Compound  Space group  Case  Functional  Remark  ²⁷Al isotropic hyperfine coupling constant [MHz]  b(²⁷Al) = (A∥ − A_iso)/2 [MHz]
bixbyite indium oxide  #206  Mo-Al pair (Mo_In–Al_In), charge +1, spin 1, on the In site with 6 O at a mean 2.18 Å and the In site with 6 O at a mean 2.19 Å, about C1 symmetry, nucleus: Al with 6 O at 1.94 to 2.15 Å, part of the defect, 3.3 Å from the atom with the most spin  HSE06  the isotropic part lacks core polarization  11.8  0.81